With DFT (r2SCAN), we obtain for the (10-10) surface of Mg4AuZn3 (R-3m) (5.3 Å film) a workfunction of 3.80 eV.
Calculations on a neutral missing calcium atom (V_Ca) (9-fold site) in Ca₈Bi₅S (I4̄, no. 82) (supercell of 28 atoms) with WC yield a density of electronic states g(E) within roughly 0.4 eV on either side of the Fermi level of 0.125 states/eV per atom.
With PET-OMat-S (machine-learned potential), we obtain for Ag₃Cu₂(101) (P4/mmm, no. 123) (thickness t = 11.1 Å) a specific surface energy of 1.08 J/m².
With PET-OMat-S (machine-learned potential), we obtain for FeCoPt₂ (Pmmm, no. 47) (remark: without LO-TO splitting) a highest phonon wavenumber at q = 0 (without LO–TO splitting) of 250 cm^-1.